DFT results

Q: What does PBEsol on HSE06 geometries give for B on C's site next to Mg on Si's site in 4H-SiC [P63mc] (4H polytype, charge -2, spin 1/2, on the quasi-cubic site of C and the quasi-cubic site of Si, about C3v symmetry, nucleus: Si with 4 C at 1.82 to 1.91 Å, 4.95 Å from the atom with the most spin, mean of 3 alike) (remark: the isotropic part lacks core polarization)?
A: The ²⁹Si isotropic hyperfine coupling constant is -3.05 MHz and the ²⁹Si dipolar hyperfine coupling T (A∥ = a<sub>iso</sub> + 2T) is -0.88 MHz.

Task: estimate the PBEsol on HSE06 geometries result for the tellurium-oxygen pair (Te<sub>Si</sub>–O<sub>i</sub>) in silicon-I (charge +1, spin 1/2, about Cs symmetry, nucleus: Si with 3 Si at 2.33 to 2.34 Å and 1 Te at 2.58 Å, 4.44 Å from the atom with the most spin) (remark: probably depends on the cell's size; the isotropic part lacks core polarization).
Answer: ²⁹Si isotropic hyperfine coupling constant -7.71 MHz and ²⁹Si dipolar hyperfine coupling T (A∥ = a<sub>iso</sub> + 2T) -5.36 MHz

Q: What does PBEsol on HSE06 geometries give for Bi on Si's site in beta-Si3N4 [P63/m] (charge 0, spin 1/2, about Cs symmetry, nucleus: Si with 4 N at 1.67 to 1.75 Å, 1.67 Å from the atom with the most spin, mean of 2 alike) (remark: this charge is never the stable one; the isotropic part lacks core polarization)?
A: The ²⁹Si isotropic hyperfine coupling constant is 5.25 MHz and the ²⁹Si dipolar hyperfine coupling T (A∥ = a<sub>iso</sub> + 2T) is -1.05 MHz.

Q: What does r²SCAN on HSE06 geometries give for the carbon-carbon pair (C<sub>N</sub>–C<sub>N</sub>) in sinoite (disilicon dinitride oxide) (charge -1, spin 1/2, about C1 symmetry, nucleus: Si with 1 O at 1.63 Å, 2 N at 1.73 to 1.74 Å and 1 C at 1.78 Å, 1.78 Å from the atom with the most spin) (remark: the isotropic part lacks core polarization)?
A: The ²⁹Si isotropic hyperfine coupling constant is 28.8 MHz and the ²⁹Si dipolar hyperfine coupling T (A∥ = a<sub>iso</sub> + 2T) is -1.41 MHz.